DFT results

According to r2SCAN+rVV10, the reaction HfCp(NMe2)3 → C11H22HfN3* + H* (by C-H scission; HfCp(NMe2)3 = (cyclopentadienyl)tris(dimethylamido)hafnium) at a full inhibitor layer of diethyl sulfide (bound by Et2S → C2H5S* + C2H5*; 2.5 per nm²) on bare Ru(0001) (1.57 nm² cell) (remark: not checked against measurements; the inhibitors move aside, over an unknown barrier) has an E(adsorbed products) − E(separated reactants) of 0.07 eV.
According to rev-vdW-DF2, CHOH(a) → HCO(a) + H(a) on CoAl(110)-Al/Co (remark: this method missed its lab check) has an energy barrier for the surface reaction from the adsorbed initial state of 0.61 eV.
At the LDA on rescaled PBEsol geometries level, the (310) surface of MoSi<sub>2</sub> (C11b structure, unreconstructed, vicinal to (110)) (remark: not checked against measurements) shows a surface energy σ of 2.86 J/m^2.
At the harmonic transition-state theory on optB88-vdW//rev-vdW-DF2 level, cyclo[CH(SiI<sub>2</sub>)CHCHCHCH](ads) → Cp(ads) + SiI<sub>2</sub>(ads) on the Si-terminated (111) surface of C54-TiSi<sub>2</sub> (remark: the same calculation in rev-vdW-DF2 missed its lab check on barriers) shows a log10(k<sub>1</sub>/s⁻¹), forward step, T = 200 °C of 8.7, a log10(k<sub>1</sub>/s⁻¹), forward step, T = 300 °C of 9.4 and a log10(k<sub>1</sub>/s⁻¹), forward step, T = 400 °C of 9.8.
At the r2SCAN+rVV10 level, the etch step (*Si)SiF3 + HF(g) + H2O(g) → *SiH + H2O(g) + SiF4(g) (HF breaking the last Si-Si back bond, with H2O as the proton's relay; once the site has reacted with 2 HF) on silicon (100)-(2×1) with a single hydrogen on each dimer atom (in-plane supercell area: 1.18 nm2) (remark: this method missed its lab check on barriers) shows an activation energy from the adsorbed state of 1.30 eV, an E<sub>TS</sub> − E<sub>separated</sub> reactants of 0.46 eV and a reverse activation barrier relative to the adsorbed products of 2.52 eV.
At the r2SCAN-D4//ωB97X-D3(BJ) level, the gas-phase dissociation ReO3H → ReO3 + H (remark: not checked against measurements) shows a 0 K bond dissociation energy of 3.45 eV.
At the r2SCAN ΔSCF level, an O atom (neighbours Ga at 1.79 Å (which has 4 O), Zn at 1.92 Å (3 O), Zn at 1.93 Å (4 O); 2.71 Å from the defect) at an O vacancy (charge 0; the missing O was bonded to 1 Ga and 2 Zn; nearest metals Ga at 1.6 Å, Zn at 1.6 Å, Zn at 1.7 Å, Zn at 3.2 Å and Ga at 3.3 Å) in amorphous GaZnO_x (Ga/Zn = 1/5) (remark: not checked against measurements; a learned potential made the glass) shows a ΔBE(O 1s) relative to the O mean in the defect-free film of 0.17 eV.
According to ωB97M-V//PBE0-D3(BJ), the gas-phase reaction SiF3(NEt2) → SiF3(NHEt) + C2H4 (remark: not checked against measurements) has a reaction enthalpy ΔH<sub>r</sub> at T = 298 K of 73.6 kJ mol⁻¹, a ΔG (298 K, 1 bar) of 24 kJ mol⁻¹, a ΔG (500 K, 1 bar) of -11 kJ mol⁻¹ and a ΔG (700 K, 1 bar) of -46 kJ mol⁻¹.
According to r2SCAN meta-GGA, an O atom (bonded to 1 Ga and 2 Zn; 3.81 Å from the defect) at an O vacancy (charge 0; the missing O was bonded to 1 In, 1 Ga and 2 Zn; nearest metals Ga at 1.7 Å, Zn at 1.7 Å, Zn at 1.9 Å, In at 2.8 Å and Ga at 3.5 Å) in amorphous phase of In-Ga-Zn-O with 1:3:6 cation stoichiometry (remark: not checked against measurements; a learned potential made the glass; with the core hole its sign may differ) has an O 1s binding energy shift without final-state effects, relative to the O average in the defect-free film of 0.33 eV and an initial-state contribution to the O 1s binding energy shift, referenced to the same atom with no defect present of -0.01 eV.
According to rev-vdW-DF2//r2SCAN+rVV10, the reaction Mo(PhEt)2 → Mo(PhEt)* + PhEt* (Mo(PhEt)2 = bis(ethylbenzene)molybdenum) at a full inhibitor layer of bis(dimethylamino)dimethylsilane (bound by SiMe2(NMe2)2 → SiC6H17N2* + ½ H2; 2.0 per nm²) on bare Mo(110) (1.54 nm² cell) (remark: not checked against measurements; a higher saddle may lie on the way; from a constrained structure, not a true saddle; the inhibitors move aside, over an unknown barrier) has an activation barrier from the adsorbed state of 3.96 eV.
At the DFT (PBEsol) level, an arsenic dopant on an oxygen site in sapphire (Al<sub>2</sub>O<sub>3</sub>) (net charge +5, off-centre As in the optimised geometry, akin to an interstitial with an adjacent vacancy) (remark: its small supercell probably lowers the symmetry; rough, as an atom is too loosely held to be harmonic) shows an on-site force constant of As along the softest direction of 5.9 eV/Å², an on-site force constant of As along the intermediate principal axis of 31.7 eV/Å² and an on-site IFC of As (stiffest axis) of 33.9 eV/Å².
According to r2SCAN meta-GGA, an O atom (bonded to 4 Zn; 3.51 Å from the defect) at interstitial H (charge +1; as a hydroxyl; nearest metals Zn at 2.5 Å, Zn at 2.5 Å, Zn at 2.5 Å, Zn at 2.6 Å and Zn at 2.7 Å) in amorphous InZnO_x (In/Zn = 1/5) (remark: not checked against measurements; a learned potential made the glass; without the cell's charged background, about 0.2 eV higher per unit of positive charge; with the core hole its sign may differ) has an O 1s binding energy shift without final-state effects, relative to the O average in the defect-free film of 0.09 eV and an initial-state contribution to the O 1s binding energy shift, referenced to the same atom with no defect present of 0.03 eV.
According to r2SCAN meta-GGA, an interstitial fluorine atom in trigonal Ta<sub>2</sub>N (P-31m) (most stable position, F coordination: 4 Ta + 3 N) has a partial charge on fluorine from Bader analysis of -0.83 e and a V<sub>Bader</sub>(F) of 7.5 Å^3.
According to rev-vdW-DF2, the elementary step CH<sub>3</sub>C(CH)NC(CH<sub>3</sub>)N* → CH<sub>3</sub>C(CH)N* + CH<sub>3</sub>CN* on NiAl(110) with mixed Al/Ni termination (remark: not checked against measurements) has a ΔE<sub>rxn</sub> (species adsorbed separately) of 0.34 eV.
At the optB88-vdW//rev-vdW-DF2 level, the elementary step Ir(CH<sub>2</sub>CHCH<sub>2</sub>)(CH<sub>2</sub>CHCH)* → Ir(CH<sub>2</sub>CHCH<sub>2</sub>)* + CH<sub>2</sub>CHCH* on IrAl(110) with mixed Al/Ir termination (remark: this method puts whole depositions too far uphill) shows a ΔE<sub>rxn</sub> (species adsorbed separately) of 0.81 eV.
According to LAK on r2SCAN geometries, an O atom (bonded to 1 In, 1 Ga and 3 Zn at 1.95 to 2.64 Å) in amorphous InGaZnO<sub>4</sub> (a-InGaZnO<sub>4</sub>) (quenched, defect-free, sample ID 6) (remark: such values missed their lab check; a learned potential made the glass) has a C_Q(¹⁷O) of -2.68 MHz.
At the HSE06 hybrid DFT level, an interstitial gold atom in beta-Si<sub>3</sub>N<sub>4</sub> (charge -2, spin 1/2, about Cs symmetry, nucleus: Si with 4 N at 1.74 to 1.79 Å, 2.92 Å from the atom with the most spin) (remark: this charge is never the stable one) shows a Voronoi atomic spin population ρ of 0.006 electrons, a s contribution to the site's PAW-sphere spin magnetisation of 0.001 electrons and a site-projected net spin of p character (PAW sphere) of -0.001 electrons.
According to r2SCAN meta-GGA, orthorhombic ZrSn<sub>2</sub> (Fddd) (structure optimized with r2SCAN, axes chosen so that c > b > a) has a ballistic conductance per unit area across the (111) plane of 0.426 ×10¹⁵ S/m².
According to r2SCAN-D4//PBE0-D3(BJ), the gas-phase reaction Zr(NMe2)3(StBu) → Zr(NMe2)3 + StBu (remark: not checked against measurements) has a bond dissociation enthalpy, ΔH_298 of 366.3 kJ mol⁻¹.
At the harmonic transition-state theory on RPBE//rev-vdW-DF2 level, the decomposition of HCN* into CH* and N* over Ni/Si-terminated NiSi(010) (lattice constants ordered b < a < c) shows a log10(k<sub>1</sub>/s⁻¹), forward step, T = 200 °C of -0.1, a log10(k<sub>1</sub>/s⁻¹), forward step, T = 300 °C of 2.1, a log10(k<sub>1</sub>/s⁻¹), forward step, T = 400 °C of 3.7, a lg(k<sub>rev</sub>/s⁻¹) at 300 °C, site-normalised, unit coverages of -2.9 and a log10 of the reaction probability per incident gas molecule at 300 °C of -4.8.
According to r2SCAN+rVV10, an isolated slab with 3 metal-atom layers built from bulk antipolar Pbca HfO<sub>2</sub> in the (201) orientation (Miller indices referred to a 10.0 × 5.2 × 5.0 Å cell, clean surface) (remark: not checked against measurements; the film left that phase as it relaxed, and what it became depends on the search) has a layer-averaged bond length for cation layer 1 (layer 1 outermost, both faces averaged) of 2.063 angstrom and a layer-averaged bond length for cation layer 2 (layer 1 outermost, both faces averaged) of 2.128 angstrom.
At the r2SCAN+rVV10 level, SiH(NMe2)3 adsorbed on a free sheet of graphene (molecular adsorption, coverage 0.77 nm⁻²) (remark: not checked against measurements) shows an E<sub>ad</sub> (negative values indicate attraction to the surface) of -0.57 eV.
At the r2SCAN+rVV10 level, a free-standing (011) slab of monoclinic (P21/c) Hf<sub>0.5</sub>Zr<sub>0.5</sub>O<sub>2</sub> with 8 cation layers (alternating Hf and Zr planes, -3% biaxial strain, clean surfaces) (remark: not checked against measurements; the k-mesh can miss a band edge) shows an electron affinity from the bulk band edge for the surface with the higher vacuum level of 3.08 eV and a χ (bulk CBM, lower-E<sub>vac</sub> side) of 2.99 eV.
At the scalar-relativistic ωB97M-V level, an isolated pair of neutral Mo and Ru atoms (lowest electronic state found, classical scattering by the repulsive part of the potential, by centre-of-mass energy) (remark: not checked against measurements) shows a MTCS at 100 eV of 4.38 Å², a MTCS at 300 eV of 2.97 Å², a MTCS at 1000 eV of 1.76 Å² and a MTCS at 3000 eV of 0.942 Å².
At the ωB97M-V//r2SCAN+rVV10 level, the reaction N-H* + Ru(EtCp)(dmpd) → N-Ru(dmpd)* + EtCpH (Ru(EtCp)(dmpd) = (2,4-dimethylpentadienyl)(ethylcyclopentadienyl)ruthenium) on AlN(0001), with NH2 on three in four of the top Al atoms and NH3 on the rest (1.00 nm² cell) (remark: not checked against measurements; the polar slab has an unscreened field) shows an E(adsorbed products) − E(separated reactants) of 2.50 eV, an overall reaction energy, separated reactants to separated products of 3.85 eV, a ΔE<sub>rxn</sub> (separated reactants → separated products, surface annealed) of 0.46 eV and an energy cost of desorbing the volatile by-product of 1.34 eV.
At the RPBE//rev-vdW-DF2 level, arsenopyrite-type RhP<sub>2</sub> (P2<sub>1</sub>/c) (remark: not checked against measurements) shows an enthalpy of formation (from solid Rh and black phosphorus) of -0.66 eV/atom.
At the RPBE on r2SCAN+rVV10 geometries level, a short-circuited metal-insulator-metal stack (metal: Ir(111), insulator: wurtzite ZnO(0001)) (8-cation-plane slab, fcc Ir epitaxially strained to the slab, atomically abrupt contacts, no domain walls) (remark: not checked against measurements; carriers spilled into the film in r2SCAN+rVV10, so barriers and fields reflect a pinned band edge, not the interface) shows an out-of-plane electric field in the film (negative when opposite to the polarization) of 4.7 MV/cm.
At the ωB97M-V/SMD//B3LYP-D4 level, the second transition state in the aqueous cleavage of the Si-O bond of Si(OSiH3)F2-OSiH3 (a cluster model of SiO2) by OH⁻ (3 further explicit waters, etchant at 1 mol/L, associative path; at this point: Si-O breaks) shows a Si-O Wiberg bond order (bond to the leaving group) of 0.13, an IAO partial charge of the central Si of 2.01 e and an IAO charge on the leaving O of -1.04 e.
According to PBE0-D3(BJ), the gas-phase reaction ZrI3 → ZrI2 + I has a d(Zr-I) to the leaving ligand in the reactant of 2.686 angstrom, a total WMBO to the leaving ligand of 1.13, a relaxed force constant of the bond that breaks of 163 N/m, a net charge on the dissociating ligand in the undissociated reactant from Bader analysis of -0.55 e and an electronic bond dissociation energy without fragment relaxation of 396 kJ mol⁻¹.
According to DFT-LDA, (La, Ta) co-doped anatase TiO<sub>2</sub> (1 La_Ti + 1 Ta_Ti in 16 f.u.) (most stable arrangement identified, C2 cell fully relaxed at 0 GPa, ideal anatase axis convention with a ≤ b) (remark: not checked against measurements) has a lattice parameter along the a axis of 3.761 angstrom, a unit-cell edge length b of 3.761 angstrom, a lattice parameter c of 9.961 angstrom, a volume per formula unit of 35.22 Å^3 and a maximum deviation from 90° of the angles between lattice vectors of 0.2 °.
At the r2SCAN meta-GGA level, nitrogen interstitial migration in cubic MgO (Fm-3m) (path: the lowest for long-range travel, charge +1) (remark: the supercell may bias an open shell's anisotropy; not checked against measurements) shows a lowest eigenvalue of the saddle-point elastic dipole tensor relative to the orientation-averaged ground state (positive for lattice expansion) of -6.7 eV, an intermediate principal component of the activation elastic dipole, saddle point minus orientation-averaged ground state (positive if it expands the crystal) of -2.2 eV and a ΔP<sub>max</sub>, largest principal elastic dipole of the transition state after subtracting the orientation-averaged ground-state dipole (positive for dilatation of the crystal) of 9.0 eV.
According to harmonic transition-state theory on r2SCAN+rVV10//rev-vdW-DF2, CNH<sub>2</sub>* → NH<sub>2</sub>* + C* on C/Rh(111) (C precoverage = 4.0 nm⁻²) (periodic surface cell of 1.01 square nanometres) (remark: the same calculation in rev-vdW-DF2 missed its lab check on clean surfaces' barriers; the layer rearranges into a higher form than its reference, and a lower one may exist; the slab's lower magnetic state isn't used) has a log10(k<sub>1</sub>/s⁻¹), forward step, T = 200 °C of -8.6, a log10(k<sub>1</sub>/s⁻¹), forward step, T = 300 °C of -4.9, a log10(k<sub>1</sub>/s⁻¹), forward step, T = 400 °C of -2.4 and a lg(k<sub>rev</sub>/s⁻¹) at 300 °C, site-normalised, unit coverages of 3.1.